According to DFT-HSE06, oxygen-vacancy–nitrogen complex near the interface of an amorphous Al2O3 film on amorphous InGaZn4O7 (1.0 Å into the amorphous InGaZn4O7 from interface 1) (remark: one site in one model; shallow levels aren't counted; a nearby site is lower; a lower state of another sort isn't counted; includes a wider rearrangement of the stack; a more oxidized form may be more stable) has a stable charge state at the VBM of amorphous InGaZn4O7 of 5 e.
At the PBE0-D3(BJ)//ωB97X-D3(BJ) level, the gas-phase dissociative electron attachment e⁻ + PtCl2(cod) → PtCl(cod) + Cl⁻ (cod: 1,5-cyclooctadiene) (remark: not checked against measurements) shows a thermochemical threshold at 0 K of 0.15 eV.
According to r²SCAN with semicore states, an O atom (bonded to 1 In and 2 Ga at 1.86 to 2.17 Å) in amorphous In-Ga-Zn oxide (In:Ga:Zn = 2:3:1) (defect-free, quenched sample 6) (remark: such values missed their lab check; a learned potential made the glass; the sign means little, as η is near 1) has a C_Q (e²qQ/h) of ¹⁷O of 5.72 MHz.
At the rev-vdW-DF2//r²SCAN+rVV10 level, the removal of one surface atom as TiI(g) on rearranged form of bare C54-TiSi2(001), after adsorbing 3.8 I per nm² (1.57 nm² cell) (remark: not checked against measurements; a rebuilt layer, which a real surface needn't reach; an upper bound; r2SCAN+rVV10's magnetism here may be an artefact) shows an E_rem, lowest value among the sites found, any ligands sourced from the surface of 6.31 eV.
At the harmonic transition-state theory on rev-vdW-DF2 level, the reaction Al(C2H5)3* → Al(C2H5)2* + C2H5* on Al/Co-terminated CoAl(110) precovered with 14.3 Al per nm² (0.91 nm² cell) (remark: this method missed its lab check on clean surfaces' barriers; an adsorbed state may be short-lived; it may split as it lands; the saddle has no imaginary mode on a rigid slab; may be too fast, as any rise to the separated fragments isn't counted) shows a log10 kf(200 °C) in s⁻¹ of 12.6, a log10 kf(300 °C) in s⁻¹ of 12.7 and a log10 kf(400 °C) in s⁻¹ of 12.7.
According to LAK on r²SCAN geometries, an O atom (bonded to 1 Ga and 3 Zn at 1.87 to 2.21 Å) in amorphous gallium-zinc oxide (1:2 Ga:Zn) (defect-free, quenched sample 3) (remark: such values missed their lab check; a learned potential made the glass) has a C_Q (e²qQ/h) of ¹⁷O of 5.31 MHz.
According to rev-vdW-DF2, the band of the rock of CH2 bonded to C and N (mixed with the rock of CH2 bonded to two C; the highest in wavenumber of 4 such; one mode per cell) at the reacting site after the step O-H* + SiMe3(NC4H8) → O-SiMe2(NC4H8)* + CH4 on OH-terminated α-cristobalite SiO2(101) with 4.9 single Si-OH groups per nm² (1.6 nm² cell) (remark: not checked against measurements; the product may have lower forms) has a surface-normal component of the infrared intensity per cell of 19 km/mol.
At the r²SCAN+rVV10 level, a Cl atom (bonded to Ga of the surface) of reacted SiCl4 (split into Cl3Si (on As) and Cl (on Ga)) on bare In0.5Ga0.5As (110) substrate (coverage 0.69 per nm²) (remark: the alloy is an ordered stand-in; other products may be lower) shows a r(Cl_ads–Ga_surf) of 2.19 Å and a height along the surface normal, measured from the adsorbate-free slab's topmost heavy atom of 1.4 Å.
At the DD-PBE0 on HSE06 geometries level, the (v_Si–v_O) defect complex in ZrSiO4 (I41/amd, #141) (charge -1, spin 1/2, about C1 symmetry, nucleus: O with 2 Zr at 1.92 to 2.00 Å, 2.6 Å from the atom with the most spin) (remark: this charge is never the stable one) shows a ¹⁷O isotropic hyperfine coupling constant of -9.20 MHz, a ¹⁷O dipolar hyperfine coupling T (A∥ = a_iso + 2T) of -3.61 MHz, a ¹⁷O CQ of 1.72 MHz and a Voronoi spin population of the atom of 0.018 electrons.
According to G0W0@ωB97X-D3(BJ)//ωB97X-D3(BJ), gaseous Si(NH2)(NMe2)2 (name: amidobis(dimethylamido)silicon) (remark: not checked against measurements) has a negative of the energy of occupied level 1 relative to vacuum, counted from the highest, degenerate levels grouped of 6.6 eV, a negative of the energy of occupied level 2 relative to vacuum, counted from the highest, degenerate levels grouped of 8.4 eV, a negative of the energy of occupied level 3 relative to vacuum, counted from the highest, degenerate levels grouped of 8.7 eV, a negative of the energy of occupied level 4 relative to vacuum, counted from the highest, degenerate levels grouped of 9.3 eV, a negative of the energy of occupied level 5 relative to vacuum, counted from the highest, degenerate levels grouped of 10.0 eV and a negative of the energy of occupied level 6 relative to vacuum, counted from the highest, degenerate levels grouped of 10.5 eV.
According to r²SCAN+rVV10, a bilayer of PtSSe (Se-Pt-S from the bottom) on GaS sliding from AbbA BcA to AbbA CaB stacking (sites lettered from the bottom, anions in capitals, strained to a common lattice) (remark: not checked against measurements) has an in-plane lattice constant of 3.591 Å, an equi-biaxial in-plane strain ε∥ in GaS of 0.40 %, a (a − a0)/a0 of the PtSSe (Se-Pt-S from the bottom) layer under biaxial strain of -0.44 %, a magnitude of the electrostatic potential drop across a lone PtSSe layer on this lattice of 0.737 V, a change in electrostatic potential difference across the slab (vacuum above minus vacuum below) of 75.5 mV and a reversible 2D polarisation P⊥ (half the absolute change in perpendicular dipole moment per unit area) of 0.334 pC/m.
According to LAK on r²SCAN geometries, an O atom (bonded to 1 Ga and 2 Zn; 2.85 Å from the defect) at interstitial H (charge -1; as H on metal; nearest metals Zn at 1.5 Å, Zn at 2.0 Å, Zn at 2.7 Å, Zn at 2.8 Å and Zn at 3.0 Å) in amorphous gallium-zinc oxide (1:5 Ga:Zn) (remark: such values missed their lab check; a learned potential made the glass; usually not the lowest form at this charge) has a C_Q (e²qQ/h) of ¹⁷O of 4.91 MHz.